DFT results

Formula, Case, Method, Remark, ν̃_harm [cm-1]
hydroxylated (101) face of α-cristobalite SiO2 with 4.9 OH nm⁻² present as single silanols, "gain peak (mostly the O-H stretch of OH bonded to Hf and Si) in the infrared difference spectrum (after less before, reacting groups only, field normal to the surface, 20 cm-1 line width) of the step O-HfCl(OH)2* + H2O → O-Hf(OH)3* + HCl (earlier: HfCl4 binds at O-H and loses Cl as HCl, then H2O replaces the grafted group's Cl with OH, releasing HCl (twice)), cell area 1.6 nm²", r2SCAN+rVV10, such values missed their lab check in r2SCAN+rVV10; the product may have lower forms, 3697